Calculated properties

PBE run on cubic SrZrO3 (space group Pm-3m), at 5 GPa finished: cell length a = 4.123 angstrom, crystal density = 5.375 g cm⁻³, mean nearest-neighbour distance = 2.232 angstrom, mean bond length between the Zr site and its 6 nearest neighbours = 2.061 angstrom; vs lab value: SrZrO3 (cubic perovskite, Pm-3m) at ambient pressure: a = 4.154 Å (high-temperature phase, stable above 1360 K), density = 5.48 g/cm³ (pycnometry)
PBEsol run on Au₃CuSi₄ (space group P2/m, monoclinic) (remark: doubtful) finished: cell length a = 5.320 angstrom
PBEsol run on TiSi₂NbC₄ (space group P3m1, trigonal) finished: cell length a = 3.179 angstrom, unit cell dimension c = 10.84 angstrom, crystal density = 4.289 g cm⁻³, mean nearest-neighbour distance = 1.938 angstrom, distance from niobium to the closest atom in its first coordination shell = 2.043 angstrom, maximum distance from Nb to its first-shell neighbors = 2.131 angstrom
PBE+U run on TlFeInO₃ (space group Pnma, orthorhombic) finished: cell length a = 12.27 angstrom, cell parameter along the b axis = 3.934 angstrom, unit cell dimension c = 8.821 angstrom
r2SCAN run on SrAl2TiO6 (space group R32), at 2.5 GPa finished: cell length a = 5.173 angstrom, unit cell dimension c = 12.85 angstrom, crystal density = 4.774 g cm⁻³, mean nearest-neighbour distance = 1.905 angstrom, distance from oxygen to the closest atom in its first coordination shell = 1.817 angstrom, maximum distance from O to its first-shell neighbors = 1.997 angstrom
PBE run on Ba2TiRuO6 (space group Amm2) finished: cell length a = 8.092 angstrom, cell parameter along the b axis = 5.673 angstrom, unit cell dimension c = 5.677 angstrom, crystal density = 6.621 g cm⁻³, mean nearest-neighbour distance = 2.139 angstrom
r2SCAN run on Hf₃NbSe₈ (space group Pm3̄m, cubic), under 4.5 GPa pressure finished: cell length a = 6.399 angstrom, crystal density = 7.987 g cm⁻³, mean nearest-neighbour distance = 2.756 angstrom, mean bond length between the Se site and its 4 nearest neighbours = 2.771 angstrom
r2SCAN run on Pd (space group Fm3̄m, cubic), under 6 GPa pressure finished: cell length a = 3.873 angstrom, crystal density = 12.17 g cm⁻³, mean nearest-neighbour distance = 2.739 angstrom, distance from palladium to the closest atom in its first coordination shell = 2.739 angstrom, maximum distance from Pd to its first-shell neighbors = 2.739 angstrom, volumetric change = -2.919 %; vs lab value: Pd (Fm-3m) at ambient pressure: density = 12 g/cm³ (at STP); Pd (fcc, Fm-3m) at ambient pressure: a = 3.89 Å
PBE run on NiAgAl₂ (space group R3m, rhombohedral), under biaxial strain of -3% in the (0001) plane finished: cell length a = 2.767 angstrom, unit cell dimension c = 26.19 angstrom, crystal density = 6.324 g cm⁻³, mean nearest-neighbour distance = 2.593 angstrom, distance from nickel to the closest atom in its first coordination shell = 2.426 angstrom, maximum distance from Ni to its first-shell neighbors = 2.426 angstrom
PBE run on Li₂TaNbO₆ (space group R3̄, rhombohedral), +1.5% [0001] uniaxial strain finished: cell length a = 5.186 angstrom, unit cell dimension c = 14.06 angstrom, crystal density = 5.836 g cm⁻³, mean nearest-neighbour distance = 2.001 angstrom, distance from tantalum to the closest atom in its first coordination shell = 2.004 angstrom, maximum distance from Ta to its first-shell neighbors = 2.004 angstrom
PBE run on Ni₂Pt₂GeSi₃ (space group Pm, monoclinic) finished: cell length a = 5.442 angstrom, cell parameter along the b axis = 3.543 angstrom, unit cell dimension c = 5.926 angstrom, crystal density = 9.656 g cm⁻³, mean nearest-neighbour distance = 2.378 angstrom, cell angle beta (conventional cell) = 90.20 °
PBE run on ordered Hf₀.₅Zr₀.₅O₂ (space group Pc, monoclinic), -1% [100] uniaxial strain finished: cell length a = 5.124 angstrom, cell parameter along the b axis = 5.246 angstrom, unit cell dimension c = 5.368 angstrom, crystal density = 7.783 g cm⁻³, mean nearest-neighbour distance = 2.088 angstrom, distance from zirconium to the closest atom in its first coordination shell = 2.051 angstrom